Calculated properties

RbCuScN2 (space group P-4m2) (+3% uniaxial strain along [100]) was studied in DFT (PBE), where its DOS near EF (about ±0.2 eV) equals 0.524 states/eV per atom, its near-EF spin polarization equals 10.67 %, its largest atomic spin magnetic moment equals 0.172 Bohr magnetons, its E_strain equals 1.853 meV per atom and its axial stress under uniaxial loading (tensile positive) equals 1.393 GPa. RuNi (space group R-3m) (+1% biaxial strain in the (0001) plane) was studied in r2SCAN meta-GGA, where its DOS near EF (about ±0.2 eV) equals 1.213 states/eV per atom, its mean Fermi velocity ⟨vF⟩ equals 4.027 10⁵ m/s, its E_strain equals 4.216 meV per atom and its direction-averaged in-plane stress σip (positive for tension) equals 5.717 GPa. IrNi3Si4 (space group Pm) was studied in rSCAN, where its DOS near EF (about ±0.2 eV) equals 0.253 states/eV per atom. TaNbCN (space group R3m) (+1% biaxial strain in the (10-10) plane) was studied in DFT (PBE), where its DOS near EF (about ±0.2 eV) equals 0.295 states/eV per atom, its mean Fermi velocity ⟨vF⟩ equals 7.699 10⁵ m/s, its E_strain equals 3.899 meV per atom and its direction-averaged in-plane stress σip (positive for tension) equals 5.501 GPa. Within vdW-DF-cx, ZrMoCN (space group P3m1) is found to have a DOS near EF (about ±0.2 eV) of 0.700 states/eV per atom and a mean Fermi velocity ⟨vF⟩ of 3.203 10⁵ m/s. Ag2CuAl2 (space group Immm) (+1% biaxial strain in the (001) plane) was studied in r2SCAN meta-GGA, where its DOS near EF (about ±0.2 eV) equals 0.287 states/eV per atom. Within DFT (PBE), MoWB2 (space group I41md) is found to have a DOS near EF (about ±0.2 eV) of 0.333 states/eV per atom. rock-salt HfN (+3% biaxial strain in the (001) plane) was studied in r2SCAN meta-GGA, where its DOS near EF (about ±0.2 eV) equals 0.301 states/eV per atom, its mean Fermi velocity ⟨vF⟩ equals 10.79 10⁵ m/s and its direction-averaged in-plane stress σip (positive for tension) equals 16.73 GPa. Within GFN1-xTB (tight binding), a sheet of NbMoS3Se (-0.5% biaxial strain in its plane) is found to have a DOS near EF (about ±0.2 eV) of 0.811 states/eV per atom, an E_strain of 0.139 meV per atom and an avg. in-plane σ2D (tension > 0) of -0.423 N/m. Within WC, Zr2InC MAX phase (space group P63/mmc) is found to have a DOS near EF (about ±0.2 eV) of 0.290 states/eV per atom. Within DFT (PBE), AuAgSn3 (space group C2) (+4.5% uniaxial strain along [100]) is found to have a DOS near EF (about ±0.2 eV) of 0.395 states/eV per atom. Mo2O3S3 (space group C2/m) was studied in r2SCAN meta-GGA (remark: doubtful: the average over energy may be far from the value at the Fermi level itself, and can even change the other way), where its DOS near EF (about ±0.2 eV) equals 0.318 states/eV per atom. ordered TiSi0.5Ge0.5 (space group C2/m) (-3.6% biaxial strain in the (010) plane) was studied in RPBE, where its DOS near EF (about ±0.2 eV) equals 0.476 states/eV per atom. TaNbP2 (space group Pmm2) (+1.6% uniaxial strain along [010]) was studied in r2SCAN meta-GGA, where its DOS near EF (about ±0.2 eV) equals 0.148 states/eV per atom. Within WC, W3Re (space group Immm) is found to have a DOS near EF (about ±0.2 eV) of 0.651 states/eV per atom and a mean Fermi velocity ⟨vF⟩ of 6.160 10⁵ m/s. CrWB2 (space group Amm2) (-1.2% biaxial strain in the (100) plane) was studied in DFT-LDA, where its DOS near EF (about ±0.2 eV) equals 0.539 states/eV per atom, its mean Fermi velocity ⟨vF⟩ equals 4.347 10⁵ m/s, its E_strain equals 5.922 meV per atom and its direction-averaged in-plane stress σip (positive for tension) equals -8.767 GPa. MgAgAuSn (space group F-43m) was studied in DFT (PBE), where its DOS near EF (about ±0.2 eV) equals 0.307 states/eV per atom. Within DFT (PBEsol), Fe3CoPt4 (space group C2/m) (-0.5% uniaxial strain along [001]) is found to have a DOS near EF (about ±0.2 eV) of 0.658 states/eV per atom, a near-EF spin polarization of -39.97 % and a largest atomic spin magnetic moment of 3.054 Bohr magnetons. Within r2SCAN meta-GGA, RbMnTe2 (space group I-4m2) (+3% biaxial strain in the (001) plane) is found to have a DOS near EF (about ±0.2 eV) of 0.437 states/eV per atom, a mean Fermi velocity ⟨vF⟩ of 3.813 10⁵ m/s, a near-EF spin polarization of 100 % and a largest atomic spin magnetic moment of 3.940 Bohr magnetons. Within PW91, RuIr (space group P4/mmm) is found to have a DOS near EF (about ±0.2 eV) of 0.952 states/eV per atom and a mean Fermi velocity ⟨vF⟩ of 6.701 10⁵ m/s. Within DFT (PBEsol), Fe2As (space group P4/nmm) is found to have a DOS near EF (about ±0.2 eV) of 0.990 states/eV per atom, a near-EF spin polarization of -73.02 % and a largest atomic spin magnetic moment of 2.200 Bohr magnetons. When Fe2As (P4/nmm) is measured, the ordered moment is 2.05 μB (Cu2Sb type, for Fe, site M(II)). Within DFT (PBEsol), Mo3ZrN2 (space group Amm2) (at 15 GPa) is found to have a DOS near EF (about ±0.2 eV) of 0.607 states/eV per atom. Within DFT (PBE), Ir3Ni3GeSi2 (space group P-6) is found to have a DOS near EF (about ±0.2 eV) of 0.563 states/eV per atom. Within DFT (PBE), InSb2P3 (space group Imm2) (on the lattice of InAl2P3) is found to have a DOS near EF (about ±0.2 eV) of 0.354 states/eV per atom. Within DFT (PBEsol), a nanosheet of TiSeTe (on the lattice of HfSeTe) is found to have a DOS near EF (about ±0.2 eV) of 0.265 states/eV per atom. TaWN2 (space group Pmm2) (-1.5% biaxial strain in the (100) plane) was studied in DFT-LDA, where its DOS near EF (about ±0.2 eV) equals 0.395 states/eV per atom and its mean Fermi velocity ⟨vF⟩ equals 5.301 10⁵ m/s. Within r2SCAN meta-GGA, HfNb2TaC4 (space group R3m) (on the lattice of HfNb2VC4) is found to have a DOS near EF (about ±0.2 eV) of 0.273 states/eV per atom. Within DFT (PBEsol), CoPtNi2Si4 (space group Pm) (+0.8% uniaxial strain along [100]) is found to have a DOS near EF (about ±0.2 eV) of 0.274 states/eV per atom, an E_strain of 0.383 meV per atom and an axial stress under uniaxial loading (tensile positive) of 1.059 GPa. Within DFT (PBE), C40 NbSi2 (space group P6422) is found to have a DOS near EF (about ±0.2 eV) of 0.379 states/eV per atom. Within TPSS, NbMoN2 (space group P-3m1) (+4.5% shear strain between [1-100] and [0001]) is found to have a DOS near EF (about ±0.2 eV) of 0.390 states/eV per atom. Within DFT (PBE), MnFe3Pd2Pt2 (space group P4mm) is found to have a DOS near EF (about ±0.2 eV) of 0.686 states/eV per atom, a near-EF spin polarization of -50.00 % and a largest atomic spin magnetic moment of 3.707 Bohr magnetons. A sheet of Nb5S8 (+0.8% biaxial strain in its plane) was studied in RPBE (remark: doubtful), where its DOS near EF (about ±0.2 eV) equals 0.377 states/eV per atom.